Computed values

According to optB88-vdW, HgSiNBi in #156 has a compression modulus of 50 GPa.

According to MACE-MPA-0 (machine-learned potential), L12 TiPt3 in #221 (on the lattice of VPt3) has a compression modulus of 271 GPa.

According to MACE-MPA-0 (machine-learned potential), Ba2ZrNbO6 in P4/mmm has a compression modulus of 151 GPa.

At the optB88-vdW level, TiSSe in P3m1 (on the lattice of HfSSe) shows a compression modulus of 17 GPa.

Experiment gives Au (Fm-3m) a bulk modulus of 171 GPa (isothermal). According to optB86b-vdW, gold has a compression modulus of 159 GPa.

At the WC level, TiZn3 in Pm-3m (on the lattice of VZn3) shows a compression modulus of 165 GPa.

According to PBEsol, SiGe in #8 has a compression modulus of 82 GPa.

According to PET-OMat-S (machine-learned potential), tantalum niobium carbide (TaNbC) in #11 has a compression modulus of 221 GPa.